Calculated properties

V₅AlC₂ (Immm) by PET-OMat-S (machine-learned potential) (remark: without LO-TO splitting) -> ω_max(Γ) 624 cm^-1
Sc₃BiN₂ (P6₃/mmc) by PET-OMat-S (machine-learned potential) (remark: without LO-TO splitting) -> ω_max(Γ) 471 cm^-1
Ir₂RhCo₄Ni (P4/mmm) by MACE-MPA-0 (machine-learned potential) (remark: without LO-TO splitting) -> ω_max(Γ) 232 cm^-1
Ba₂Mo₂NO₅ (P4/mmm) by MACE-MPA-0 (machine-learned potential) (remark: without LO-TO splitting) -> ω_max(Γ) 419 cm^-1
La₂PtSb₂ (P6₃/mmc) by SevenNet-l3i5 (machine-learned potential) (remark: without LO-TO splitting) -> ω_max(Γ) 160 cm^-1
CaIr₂In₂ (I4/mmm), initial structure: Fmmm by MACE-MPA-0 (machine-learned potential) (remark: without LO-TO splitting) -> ω_max(Γ) 181 cm^-1
MgAg₂SiTe₄ (I-42m) by PET-OMAD-S (machine-learned potential) (remark: without LO-TO splitting) -> ω_max(Γ) 346 cm^-1
La₃PbB (Pm-3m) by DFT-r2SCAN (remark: without LO-TO splitting) -> ω_max(Γ) 131 cm^-1